## P2* → 2 P* on Al/Ir-terminated IrAl(110)
harmonic transition-state theory on rev-vdW-DF2 results
remark: this method missed its lab check on barriers; an adsorbate's atoms are at most weakly bonded to each other; no saddle, and the path may rise further
log10 of the forward rate constant in s⁻¹ (200 °C): 12.2
log10 of the forward rate constant in s⁻¹ (300 °C): 12.3
log10 of the forward rate constant in s⁻¹ (400 °C): 12.4

## reaction Rh(CH3CH(CH2)CH3)(CO)2* → Rh(CH3C(CH2)CH3)(CO)2* + H* on Al/Rh-terminated RhAl(110)
harmonic transition-state theory on RPBE//rev-vdW-DF2 results
remark: the barrier may be too low, as DFT didn't follow the whole path
log10 of the forward rate constant in s⁻¹ (200 °C): 10.8
log10 of the forward rate constant in s⁻¹ (300 °C): 11.2
log10 of the forward rate constant in s⁻¹ (400 °C): 11.5
log10 of the backward rate constant in s⁻¹ (300 °C, per site at unit coverages): 3.7

## BCl2(a) → BCl(a) + Cl(a) on the Rh(211) facet
harmonic transition-state theory on optB88-vdW//rev-vdW-DF2 results
remark: the same calculation in rev-vdW-DF2 missed its lab check on barriers
log10 of the forward rate constant in s⁻¹ (200 °C): 12.6
log10 of the forward rate constant in s⁻¹ (300 °C): 12.6
log10 of the forward rate constant in s⁻¹ (400 °C): 12.6
log10 of the backward rate constant in s⁻¹ (300 °C, per site at unit coverages): 1.9

## SiHCl3(a) → SiCl3(a) + H(a) on the Ni(111) facet
harmonic transition-state theory on r²SCAN+rVV10//rev-vdW-DF2 results
remark: the same calculation in rev-vdW-DF2 missed its lab check on barriers; the path may rise further; it probably has a faster way to split; only an estimate, as no saddle converged; further bonds break past the saddle
log10 of the forward rate constant in s⁻¹ (200 °C): 8.9
log10 of the forward rate constant in s⁻¹ (300 °C): 9.4
log10 of the forward rate constant in s⁻¹ (400 °C): 9.9
log10 of the backward rate constant in s⁻¹ (300 °C, per site at unit coverages): -4.7
log10 of the reaction probability per collision from the gas (300 °C): -2.0

## *Ti(NH)Br2 → *TiNBr2 + *H on the N/Ti-terminated TiN(100) facet
harmonic transition-state theory on optB88-vdW//rev-vdW-DF2 results
remark: the same calculation in rev-vdW-DF2 missed its lab check on barriers
log10 of the forward rate constant in s⁻¹ (200 °C): -0.3
log10 of the forward rate constant in s⁻¹ (300 °C): 1.9
log10 of the forward rate constant in s⁻¹ (400 °C): 3.5
log10 of the backward rate constant in s⁻¹ (300 °C, per site at unit coverages): 7.1

## surface reaction BH_ad → B_ad + H_ad on Ir(211) in the presence of 14.6 preadsorbed F per nm², cell cross-section 1.09 nm^2
harmonic transition-state theory on r²SCAN+rVV10//rev-vdW-DF2 results
remark: the same calculation in rev-vdW-DF2 missed its lab check on clean surfaces' barriers; the layer rearranges into a higher form than its reference, and a lower one may exist; the layer has a lower arrangement that the search missed; the layer rearranges into a lower form than its reference
log10 of the forward rate constant in s⁻¹ (200 °C): -0.5
log10 of the forward rate constant in s⁻¹ (300 °C): 1.9
log10 of the forward rate constant in s⁻¹ (400 °C): 3.6

## the reaction cyclo[C(CHCH2)CHCHCHCHCH]* + O* → cyclo[C(CHCH)CHCHCHCHCH]* + OH* on Ru(0001)
harmonic transition-state theory on RPBE//rev-vdW-DF2 results
log10 of the forward rate constant in s⁻¹ (200 °C, per site at unit coverages): -1.8
log10 of the forward rate constant in s⁻¹ (300 °C, per site at unit coverages): 0.8
log10 of the forward rate constant in s⁻¹ (400 °C, per site at unit coverages): 2.6
log10 of the backward rate constant in s⁻¹ (300 °C, per site at unit coverages): 4.5

## Al(CH3)2Cl* + CuCl* -> Al(CH3)2Cl2* + Cu* on Al-terminated θ-CuAl2 (001)
harmonic transition-state theory on optB88-vdW//rev-vdW-DF2 results
remark: the same calculation in rev-vdW-DF2 missed its lab check on barriers; further bonds break past the saddle
log10 of the forward rate constant in s⁻¹ (200 °C, per site at unit coverages): 5.9
log10 of the forward rate constant in s⁻¹ (300 °C, per site at unit coverages): 7.0
log10 of the forward rate constant in s⁻¹ (400 °C, per site at unit coverages): 7.7

## CH3C(CH2)OH(ads) → CH3C(CH)OH(ads) + H(ads) on Si-terminated RhSi(011) (MnP type, axes b < a < c)
harmonic transition-state theory on r²SCAN+rVV10//rev-vdW-DF2 results
remark: the same calculation in rev-vdW-DF2 missed its lab check on barriers
log10 of the forward rate constant in s⁻¹ (200 °C): 6.6
log10 of the forward rate constant in s⁻¹ (300 °C): 7.8
log10 of the forward rate constant in s⁻¹ (400 °C): 8.6
log10 of the backward rate constant in s⁻¹ (300 °C, per site at unit coverages): 7.2
log10 of the reaction probability per collision from the gas (300 °C): 0.0

## C2H2(ads) → 2 CH(ads) on Al3Ti(110) with Al termination
harmonic transition-state theory on optB88-vdW//rev-vdW-DF2 results
remark: the same calculation in rev-vdW-DF2 missed its lab check on barriers
log10 of the forward rate constant in s⁻¹ (200 °C): 6.4
log10 of the forward rate constant in s⁻¹ (300 °C): 7.6
log10 of the forward rate constant in s⁻¹ (400 °C): 8.5
log10 of the backward rate constant in s⁻¹ (300 °C, per site at unit coverages): 8.1
log10 of the reaction probability per collision from the gas (300 °C): 0.0

## the reaction ZrI4* + H* → ZrI3* + HI* on Si-terminated ZrSi2(021) (axes c < a < b)
harmonic transition-state theory on RPBE//rev-vdW-DF2 results
remark: the saddle is mainly another motion than the bond's breaking
log10 of the forward rate constant in s⁻¹ (200 °C, per site at unit coverages): -4.9
log10 of the forward rate constant in s⁻¹ (300 °C, per site at unit coverages): -1.6
log10 of the forward rate constant in s⁻¹ (400 °C, per site at unit coverages): 0.7
log10 of the backward rate constant in s⁻¹ (300 °C, per site at unit coverages): 8.4

## MoF2(a) → MoF(a) + F(a) on the Mo(111) facet
harmonic transition-state theory on optB88-vdW//rev-vdW-DF2 results
remark: the same calculation in rev-vdW-DF2 missed its lab check on barriers
log10 of the forward rate constant in s⁻¹ (200 °C): 10.0
log10 of the forward rate constant in s⁻¹ (300 °C): 10.5
log10 of the forward rate constant in s⁻¹ (400 °C): 10.9
log10 of the backward rate constant in s⁻¹ (300 °C, per site at unit coverages): 10.8